Computed values

According to DFT (r2SCAN), an In atom (bonded to 5 O; 2.56 Å from the defect) at interstitial H (charge +1; as a hydroxyl; nearest metals In at 2.6 Å, Zn at 2.6 Å, Ga at 2.7 Å, In at 2.8 Å and Zn at 2.8 Å) in low-density a-InGaZnO4 (ρ = 5.24 g/cm³) (remark: such values missed their lab check, which had only other elements; a learned potential made the glass) has a C_Q(¹¹⁵In) of -203 MHz and an asymmetry parameter η of the electric field gradient tensor of 0.65. According to DFT (r2SCAN), an In atom (with a share of the trapped electrons; neighbours O at 2.09, 2.10, 2.13 and 2.37 Å; nearest metal In at 2.98 Å; 3.73 Å from the defect) at interstitial H (charge -1; as a hydroxyl; nearest metals In at 2.6 Å, In at 2.8 Å, In at 2.8 Å, In at 2.9 Å and Ga at 3.0 Å) in indium gallium oxide (amorphous, 3 In per 1 Ga) (remark: such values missed their lab check, which had only other elements; a learned potential made the glass; the structure isn't a minimum in HSE06; it may ionize in a larger cell; metals trap two of the electrons, and in HSE06 such forms are almost never as stable as charge +1; includes a lasting rearrangement of the glass) has a C_Q(¹¹⁵In) of 156 MHz and an asymmetry parameter η of the electric field gradient tensor of 0.65. According to LAK on r2SCAN geometries, an In atom (bonded to 5 O; 3.47 Å from the defect) at an O vacancy holding one H (charge -1; as H on metal; the missing O was bonded to 2 In and 1 Ga; nearest metals Ga at 1.8 Å, In at 2.2 Å, In at 2.2 Å, Ga at 3.4 Å and In at 3.5 Å) in amorphous indium gallium zinc oxide with an atomic ratio of In:Ga:Zn = 2:3:1 (remark: such values missed their lab check, which had only other elements; a learned potential made the glass; it may ionize in a larger cell; metals trap two of the electrons, and in HSE06 such forms are almost never as stable as charge +1; includes a lasting rearrangement of the glass) has a C_Q(¹¹⁵In) of -257 MHz. At the HSE06 on r2SCAN geometries level, an In atom (bonded to 5 O; 3.81 Å from the defect) at interstitial H (charge -1; as H on metal; nearest metals Zn at 1.7 Å, In at 2.1 Å, Ga at 2.2 Å, In at 3.2 Å and In at 3.7 Å) in amorphous indium gallium zinc oxide with an atomic ratio of In:Ga:Zn = 4:1:1 (remark: such values missed their lab check, which had only other elements; a learned potential made the glass; usually not the lowest form at this charge; includes a lasting rearrangement of the glass) shows a C_Q(¹¹⁵In) of -411 MHz.